Computed values

Within DFT (LDA), WMnNiAl (F-43m, #216) is found to have a density of states N(E) averaged over approximately E_F ± 0.2 eV of 1.161 states/eV per atom and an avg. Fermi velocity v_F of 2.516 10⁵ m/s.
Within DFT-HSE06, MnGa (P213) (at 15 GPa) is found to have a density of states N(E) averaged over approximately E_F ± 0.2 eV of 0.428 states/eV per atom, a spin polarisation near the Fermi level of -63.08 % and a maximum site-projected spin moment of 3.576 μB.
Ti5Ru (Cmmm, #65) (uniaxial [100] strain of +3%, laterally clamped) was studied in optB86b-vdW, where its density of states N(E) averaged over approximately E_F ± 0.2 eV equals 1.306 states/eV per atom.
InGa3N3As (Cm) (+3% biaxial strain in the (010) plane) was studied in HISS, where its density of states N(E) averaged over approximately E_F ± 0.2 eV equals 0.034 states/eV per atom, its energy relative to the unstrained structure equals 24.86 meV/atom and its average in-plane normal stress (+ tensile, − compressive) equals 8.828 GPa.